With CCSD(T)//PBE0-D3(BJ), we obtain for the gas-phase reaction Li(NMe2) → Li + NMe2 (remark: not checked against measurements) a bond dissociation enthalpy at 298 K of 243.4 kJ/mol. With r2SCAN + one-dimensional multiphonon theory with HSE06 coupling, we obtain for F on O's site next to a vacancy of O in monoclinic HfO2 in P21/c (on the O site with 3 Hf neighbours at a mean 2.08 Å and the O site with 3 Hf neighbours at a mean 2.08 Å, net spin 0 μB at charge +3 and 1 μB at charge +2) (remark: the pair isn't bound at some charges; from an extrapolated curve; other routes probably dominate; such values missed their lab check badly, and real capture can be far faster) a direct multiphonon capture cross-section at 300 K (electron capture at charge +3) of 2.7e-15 cm². With rev-vdW-DF2, we obtain for Ir_n (n = 4) on an α-cristobalite SiO2(101) slab carrying 4.9 surface Si-CH3 units per nm² (best structure from the search, no reaction with the substrate) (remark: the same calculation in r2SCAN+rVV10 missed its lab check; rests on an intact structure that is metastable against reacting with the surface; a cluster changed between flat and heaped in this method) a binding energy per atom against isolated adatoms (positive if bound) of 3.63 eV, an energy to detach one atom as an isolated adatom of 5.17 eV, an energy per atom relative to the bulk metal of 3.62 eV, a binding energy per atom against free atoms (positive if bound) of 4.09 eV and an energy to split into adsorbed clusters of 2 and 2 atoms of 4.82 eV. Calculations on scission of chemisorbed CH3C(CH2)C(CH2)CH2 into adsorbed CH2C(CH2)C(CH2)CH2 and adsorbed H on CsCl-type RuSi(110) with Ru/Si termination with harmonic transition-state theory on rev-vdW-DF2 (remark: this method missed its lab check on barriers) yield a log10 of the forward rate constant in s⁻¹ (200 °C) of 4.7, a log10 of the forward rate constant in s⁻¹ (300 °C) of 6.1, a log10 of the forward rate constant in s⁻¹ (400 °C) of 7.2 and a log10 of the backward rate constant in s⁻¹ (300 °C, per site at unit coverages) of 8.2. With DFT-r2SCAN, we obtain for hydrogen in an interstitial position (H_i) in WC in P-6m2 (lowest-energy site, H coordinated by 3 W and 6 C, relative to gas-phase H2) (remark: not checked against measurements) a solution energy (without zero-point energy) of 0.60 eV and a solution energy (with zero-point energy) of 0.75 eV. With DFT (LDA), we obtain for monoclinic ZrO2 (P21/c) alloyed with Sc and Nb at 3.12% and 3.12% of the metal sites, respectively (no applied stress, one SQS realization with cell contents Zr30ScNbO64) (remark: not checked against measurements) a mean optical permittivity of 5.35. With RPBE//r2SCAN+rVV10, we obtain for the reaction O-AlMe(OiPr)* + H2O → O-Al(OH)(OiPr)* + CH4 (co-reactant's ligand exchange; following O-H* + AlMe2(OiPr) → O-AlMe(OiPr)* + CH4; the grafted Al is bonded to two O of the surface) on a-InGaZnO4 surface, OH coverage 6.9 nm⁻² (1.16 nm² simulation cell) (remark: r2SCAN+rVV10 missed its lab check on barriers; one patch of a glass that a learned potential made) an activation barrier (from the adsorbed state) of 1.09 eV, a transition-state energy (relative to the separated reactants) of 0.85 eV and a reverse barrier (from the adsorbed products) of 2.03 eV. With r2SCAN-D4//ωB97X-D3(BJ), we obtain for the product complex of the gas-phase protolysis Ru(C2H5)Cp(CO)2 + HI → Ru(C2H5)I(CO)2 + CpH (calculated as a singlet) (remark: not checked against measurements) an enthalpy at 298 K relative to the separated reactants of 4.0 kJ/mol.